Simulation summary

## Cd2ZnSTe2 (11-20) surface in P3m1, trigonal, 6.5-Å-thick slab
DFT-PBEsol results
ionization potential: 5.40 eV

## Ca2Zn2S3Se (11-20) surface in P3m1, trigonal, 4.2-Å-thick slab
DFT (LDA) results
ionization potential: 5.82 eV

## BN in P-6m2, sheet, 3 layers
DFT (LDA) results
ionization potential: 6.05 eV

## B1 sodium fluoride (001) surface, 9.0-Å-thick slab
HSE06@PBE results
ionization potential: 8.65 eV